Formula & Symmetry & Method & Remark & Result \\
\hline
NaAgS & F-43m, No. 216 & PBEsol0 & - & computed band gap 1.9 eV \\
TiNi2P2 & P-3m1, No. 164 & HSE06 & - & energy of formation -0.8 eV per atom \\
ordered Cd0.6Hg0.4Se0.4Te0.6 & R3m, No. 160 & LDA & - & energy of formation -0.3 eV per atom \\
Li2SiS3 & Cmc21, No. 36 & evGW0@PBEsol & - & computed smallest direct gap 5.202 eV \\
Hf2ZrS4Se2 & Cm, No. 8 & N12 & doubtful: it includes the strain energy of another functional's geometry & energy of formation -1.4 eV per atom \\
Hf2NbAs & P4/mmm, No. 123 & r²SCAN & - & volume 19 Å³ per atom \\
ordered Hg0.25Cd0.75Se0.5Te0.5 & Amm2, No. 38 & PET-MAD-S 1.6 (machine-learned potential) & - & volume 32 Å³ per atom \\
Ba2SrZn3O6 & C2, No. 5 & SevenNet-l3i5 (machine-learned potential) & - & transverse speed of sound in a polycrystal 2.412 km/s; elastic Debye temperature 313.7 K \\